Calculated properties

Crystal; Space group; Functional; Volume [A^3/atom]
Ag3Sn5P6; I-43m; r2SCANh; 23
Mg2Sr2NaO2F5; I4/mmm; r2SCAN+rVV10; 13